| formula | space group | case | theory | lowest optical phonon at the zone centre (negative if imaginary) [cm⁻¹] |
|---|---|---|---|---|
| WTiZr | Imma, #74 | - | PET-OMat-S (machine-learned potential) | 85.73 |
| GaCo2Ge | Fm-3m, #225 | +4.5% biaxial strain in the (001) plane, other dimensions held | MACE-MPA-0 (machine-learned potential) | 93.58 |
| GaInO3 | Cmc21, #36 | +1.5% uniaxial strain along [100] | rVV10 | 72.72 |
| InTeS | Cmcm | at 1.5 GPa | DFT (r2SCAN) | -64.50 |